First-principles data

Calculations on CdS in Imm2 with r2SCAN+rVV10 yield a net magnetic moment μ of 0.0 μB per atom.

With r2SCAN meta-GGA, we obtain for TlAgZn2Se4 in I-42m a net magnetic moment μ of 0.0 μB per atom.

With r2SCAN meta-GGA, we obtain for Mg2Ti3Pd17Au6 in P-1 a net magnetic moment μ of 0.0 μB per atom.

Calculations on CsLa3Ir3Si10 in Pmmn with r2SCAN meta-GGA yield a net magnetic moment μ of 0.0 μB per atom.

With r2SCAN+rVV10, we obtain for La3Ga2Se7 in P3 a net magnetic moment μ of 0.0 μB per atom.

With r2SCAN+U, we obtain for perovskite Mn2CrSbO6 a net magnetic moment μ of 0.0 μB per atom.

Calculations on In2Cr3O12 in Pbcn with r2SCAN meta-GGA yield a net magnetic moment μ of 0.0 μB per atom.

With r2SCAN meta-GGA, we obtain for Zr2(CN2)N2 in Immm a net magnetic moment μ of 0.0 μB per atom.

With r2SCAN meta-GGA, we obtain for LaBiO4 in P2/c a net magnetic moment μ of 0.0 μB per atom.

With r2SCAN meta-GGA, we obtain for LuHf2B6 in R-3m a net magnetic moment μ of 0.0 μB per atom.

Calculations on AgAu2TaTe4 in P-42m with r2SCAN+rVV10 yield a net magnetic moment μ of 0.0 μB per atom.

With r2SCAN meta-GGA, we obtain for MnCo2B in Pnma a net magnetic moment μ of 1.5 μB per atom.

Calculations on PbScHf3Ta2Sb3S18 in P321 with r2SCAN meta-GGA yield a net magnetic moment μ of 0.0 μB per atom.

With r2SCAN+rVV10, we obtain for Cs2RbMg3F9 in R-3m a net magnetic moment μ of 0.0 μB per atom.

With r2SCAN meta-GGA, we obtain for MgPd7Si2 in I4/mmm a net magnetic moment μ of 0.0 μB per atom.

Calculations on Rh2Pd3Au4Hg2Cd8 in Cmmm with r2SCAN meta-GGA yield a net magnetic moment μ of 0.0 μB per atom.

With HSE06 hybrid DFT, we obtain for Lu4Sc4GaAl7O24 in I4_1/a a net magnetic moment μ of 0.0 μB per atom.

With r2SCAN meta-GGA, we obtain for Pa2MnCo5B2 in P4/mbm a net magnetic moment μ of 0.7 μB per atom.

Calculations on ThC in P63/mmc with DFT (PBEsol) yield a net magnetic moment μ of 0.0 μB per atom.

Calculations on Rb2CdBr2F2 in I4/mmm with r2SCAN+rVV10 yield a net magnetic moment μ of 0.0 μB per atom.

With r2SCAN meta-GGA, we obtain for AgZnSiO2(BO3) in I-4 a net magnetic moment μ of 0.0 μB per atom.

With r2SCAN meta-GGA, we obtain for Sc15VFeRu8Pt7 in R3m (remark: the magnetic order is undecided) a net magnetic moment μ of 0.0 μB per atom.

With r2SCAN meta-GGA, we obtain for FeCoSi2 in Fm-3m a net magnetic moment μ of 0.3 μB per atom.

Calculations on Ba7Cu2Bi in Cmc2_1 with r2SCAN+rVV10 yield a net magnetic moment μ of 0.0 μB per atom.

With r2SCAN meta-GGA, we obtain for BaCu3Si in Pmma a net magnetic moment μ of 0.0 μB per atom.

Calculations on Pr3RhTe4 in P3_2 with r2SCAN+rVV10 (remark: 4f moments left out) yield a net magnetic moment μ of 0.0 μB per atom.

Calculations on Ti4Pb2C3 in P-3m1 with r2SCAN meta-GGA yield a net magnetic moment μ of 0.0 μB per atom.

With r2SCAN+D4, we obtain for GeSi4As in R-3m a net magnetic moment μ of 0.0 μB per atom.

Calculations on Nb2MoCN2 in Amm2 with DFT (PBEsol) yield a net magnetic moment μ of 0.0 μB per atom.

With r2SCAN meta-GGA, we obtain for LaLuO3 in R3c a net magnetic moment μ of 0.0 μB per atom.

Calculations on Co7Ge2 in P-3m1 with r2SCAN meta-GGA yield a net magnetic moment μ of 1.2 μB per atom.

Calculations on RuPt3 in R-3m with r2SCAN meta-GGA yield a net magnetic moment μ of 0.0 μB per atom.